Compound, Space group, Functional, Formation energy [eV/atom]
Cs2 Ge1 Pb1, I-42d, r2SCANh, -0.35